First-principles data

NiZnGa intermetallic (space group P42/mmc, No. 131) by SevenNet-0 (machine-learned potential) (remark: without LO-TO splitting) -> ω_max(Γ) 275 1/cm